Simulation summary

hafnium oxide (space group Pca2_1, no. 29), interstitial hydrogen next to magnesium at the hafnium position (H_i–Mg_Hf), charge 0, spin 1/2, about C1 symmetry, nucleus: O with 3 Hf at 2.02 to 2.21 Å, 2.6 Å from the atom with the most spin by hybrid DFT (HSE06) (remark: this charge is never the stable one; the electron may be partly the host's own) → principal ¹⁷O hyperfine value (smallest in size) -1.27 MHz, principal ¹⁷O hyperfine value (middle in size) -1.48 MHz, principal ¹⁷O hyperfine value (largest in size) -35.8 MHz, core-polarization part of the isotropic ¹⁷O hyperfine coupling 9.56 MHz
θ-alumina (space group C2/m, no. 12), interstitial hydrogen next to an oxygen-site vacancy (H_i–V_O), charge 0, spin 1/2, on the O site with 3 Al at a mean 1.79 Å, about Cs symmetry, nucleus: O with 3 Al at 1.76 to 1.87 Å, 3.07 Å from the atom with the most spin by hybrid DFT (HSE06) (remark: this charge is never the stable one) → principal ¹⁷O hyperfine value (smallest in size) -12.4 MHz, principal ¹⁷O hyperfine value (middle in size) -12.5 MHz, principal ¹⁷O hyperfine value (largest in size) -19.2 MHz, core-polarization part of the isotropic ¹⁷O hyperfine coupling 1.42 MHz